{"formula": "tetragonal Ti2Ta2Ru", "sg": "I4/mmm", "xc": "rev-vdW-DF2", "theoretical band gap [eV]": 0.00}
{"formula": "orthorhombic GeSe (germanium selenide)", "sg": "Pmmn", "xc": "hybrid DFT (HSE06)", "theoretical band gap [eV]": 0.52, "experiment": "GeSe (orthorhombic, Pnma): band gap = 1.16 eV"}
{"formula": "Ti3NbC2N2", "sg": "P4mm", "xc": "hybrid DFT (HSE06)", "theoretical band gap [eV]": 0.00}
{"formula": "cubic MgScIrSi", "sg": "F-43m", "xc": "hybrid DFT (HSE06)", "theoretical band gap [eV]": 1.27}